Calculated properties

Ag15Sr2Na2 (R-3m, No. 166); r²SCAN, for the best-conducting or the mean polarisation (remark: above a zero of ε1 at 3.97 eV that is too damped to count); energy ħω_pl of the lowest plasma resonance (highest-conductivity or mean polarisation) 7.78 eV
Mo2Si (I4/mcm, No. 140); r2SCAN meta-GGA; r2SCAN Fermi-surface spread of the superconducting gap Δk, including any spin-orbit correction 37 %; defect-free London length λL calculated with r2SCAN, including the spin-orbit correction if any 53 nm; ξ_clean (r²SCAN, incl. spin-orbit coupling correction, if any) 71 nm; product λ⟨ω²⟩ of EPC constant and mean square phonon frequency in r2SCAN, with any SOC correction 368 meV²; α²F-weighted log-average phonon energy from r2SCAN, including any correction for SOC 20.3 meV
MgCdZn2S4 (Pc); TASK; calculated E_gap 3.91 eV
Al8Fe2La (Pbam, No. 55); r2SCAN meta-GGA; V/N 16.6 Å³ per atom
beta-gallium sesquiselenide, temperature: 300; Boltzmann equation in PET-MAD, on a structure that the potential relaxed and DFT didn't; ratio of coherences' conductivity κC to total lattice thermal conductivity at 300 K (Boltzmann equation, machine-learned force field) 1.41 %; fractional four-phonon scattering rate Γ4/Γ_tot of heat-carrying phonons at 300 K from the Boltzmann transport equation (BTE) using an ML interatomic potential 7.9 %; phonon mean free path at which the normalized cumulative κL reaches 0.5 (BTE with an MLFF, T = 300 K) 79.9 nm; lattice contribution to the a-axis thermal conductivity at 300 K (MLFF + BTE) 5.71 W/(m·K); κL along b at 300 K (BTE, MLIP) 4.48 W/(m·K); c-axis lattice thermal conductivity at 300 K from the Boltzmann transport equation with a machine-learned potential 6.23 W/(m·K) [measured: Ga2Se3 (phase not stated): thermal conductivity 0.5 W/(m K) (298 K)]
NiMg3O4 (I4/mmm, No. 139); r²SCAN+U; magnetic moment per atom 0.00 μ_B/atom
Heusler Cu2HfAl (Fm-3m); r2SCAN meta-GGA; compression modulus 149 GPa
CaCu2O2 (P41212); r2SCAN meta-GGA; magnetic moment per atom 0.00 μ_B/atom